Calculated properties

La2C2O (C2/c, monoclinic) was studied in DFT (r2SCAN), where its energy of formation equals -1.38 eV/atom.

Within DFT (r2SCAN), La12GaSi5 (Immm, orthorhombic) is found to have an interband ε2 (3 eV) of 12 and an interband ε2 (5 eV) of 6.9.

V2O2F3 (P-1) was studied in r2SCAN+U, where its elastic constant (C11) equals 178 GPa, its elastic constant (C12) equals 100 GPa, its elastic constant (C13) equals 51.9 GPa, its elastic constant (C22) equals 218 GPa, its elastic constant (C23) equals 51.9 GPa and its elastic constant (C33) equals 250 GPa.

Ta2VMn (P4/mmm) was studied in DFT (r2SCAN), where its mean Bader charge (Ta) equals 0.22 e, its mean Bader charge (V) equals 0.29 e and its mean Bader charge (Mn) equals -0.74 e.

LaPtZn2 (Cmcm, orthorhombic) was studied in DFT (r2SCAN), where its quadrupole coupling size (Zn) equals 5.03 MHz and its highest NQR line (Zn) equals 1.33 MHz.

Ba2MgZn3Al4 (P-4m2, tetragonal) was studied in DFT (r2SCAN), where its width of hyperbolic range equals 0.00 eV and its mean interband ε2 from 800 to 2500 nm equals 23.

Li3Y2AcS6 (C2/m) was studied in DFT (r2SCAN), where its r2SCAN gap without the coupling equals 2.54 eV.

Within DFT (r2SCAN), Y2Ag5Zn12 (R-3m, rhombohedral) is found to have a states at the Fermi level per eV per atom of its element (Y 4d) of 1.12, a states at the Fermi level per eV per atom of its element (Ag 4d) of 0.043 and a states at the Fermi level per eV per atom of its element (Zn 3d) of 0.008.

Within DFT (r2SCAN), Ca2Rh4SnGe3 (P-4m2, tetragonal) is found to have a colour CIELAB (L*) of 79, a colour CIELAB (a*) of 4, a colour CIELAB (b*) of 8 and a colour CIELAB (C*) of 9.

MgAg2Au (P4/mmm, tetragonal) was studied in DFT (r2SCAN), where its field gradient Vzz (Mg) equals 0.29 ×10²¹ V/m², its field gradient's asymmetry (Mg) equals 0.00, its quadrupole coupling size (Mg) equals 1.39 MHz, its highest NQR line (Mg) equals 0.416 MHz, its field gradient Vzz (Ag) equals -3.36 ×10²¹ V/m² and its field gradient's asymmetry (Ag) equals 0.67.

C26H30N2NiO4P2S4 (P-1, triclinic) was studied in r2SCAN+rVV10, where its electrons per atom (filled shells, S 3p) equals 4.6 and its band centre from the valence band top (filled shells, S 3p) equals -2.23 eV.

Within DFT (r2SCAN), EuNi2Si2 (I4/mmm) is found to have a field gradient Vzz (Eu) of -2.61 ×10²¹ V/m², a field gradient's asymmetry (Eu) of 0.06, a quadrupole coupling size (Eu) of 57.0 MHz, a highest NQR line (Eu) of 17.1 MHz, a field gradient Vzz (Ni) of -0.56 ×10²¹ V/m² and a field gradient's asymmetry (Ni) of 0.09.

Within DFT (r2SCAN), Zr3NbAl12 (P4mm) is found to have a volume of 16.8 Å³/atom.

Within DFT (r2SCAN), Ta3Mn2Fe (P4/mmm, tetragonal) is found to have a resistivity times mean free path along worst axis of 16.3 ×10⁻¹⁶ Ω m² and a spin polarisation of current of -1 %.

LaTaON2 (Fmmm, orthorhombic) was studied in r2SCAN shifted to the HSE06 gap, where its refractive index at 589 nm (along a) equals 2.84, its refractive index at 589 nm (along b) equals 3.41 and its refractive index at 589 nm (along c) equals 3.94.

Within DFT (r2SCAN), Ca6Cu2Al (Immm, orthorhombic) is found to have a unscreened plasma energy of free electrons of 2.29 eV, a least unscreened plasma energy over polarisations of 1.73 eV, a lowest plasmon of 10.18 eV, a plasmonic quality −ε1/ε2 at 633 nm of 0.86, a sunlight absorbed by an opaque piece of 34 % and a daylight through a 10 nm film of 45 %.